Computed values

[OFR2] V6WFe intermetallic in P4/mmm, No. 123: density of states within about 0.2 eV of the Fermi level = 1.032 states/eV per atom